formula, symmetry, system, functional, result, observed
ferroelectric LiNbO3, R3c, at 8 GPa, PET-OMAD-S (machine-learned potential), compression modulus 145 GPa, "LiNbO3 (trigonal, R3c) at ambient pressure: bulk modulus 114.9 GPa (single crystal, 293 K, Hill average of single-crystal constants, adiabatic, resonance)"
monoclinic TlBiTe2, C2/m, -, PBEsol, polycrystalline shear modulus in the Voigt-Reuss-Hill approximation 20.93 GPa; Young's modulus (Voigt–Reuss–Hill average) 52.35 GPa; highest Gamma-point phonon wavenumber of the calculated cell 115.0 cm⁻¹; VRH Poisson's ratio 0.251; vL (polycrystal) 2.766 km/s; polycrystalline shear wave velocity 1.596 km/s, -